DFT results

| formula | space group | functional | site-projected magnetic moment of V [μ_B] |
|---|---|---|---|
| Bi2MgVO6 | P21/c | r2SCAN+U | 0.81 |